First-principles data

When Zn2CdS3 in I-4m2 (+3% (001) biaxial strain, out-of-plane dimension fixed) is calculated with r2SCAN meta-GGA, the average nearest-neighbor distance ⟨d_NN⟩ is 2.423 Å, the distance from zinc to the closest atom in its first coordination shell is 2.393 Å and the distance from zinc to the furthest atom in its first coordination sphere is 2.398 Å.

We ran r2SCAN meta-GGA on delta-AuSn in P63/mmc (+3% uniaxial strain along [1-100], other dimensions held) and found that its average nearest-neighbor distance ⟨d_NN⟩ is 2.849 Å, its distance from gold to the closest atom in its first coordination shell is 2.791 Å and its distance from gold to the furthest atom in its first coordination sphere is 2.917 Å.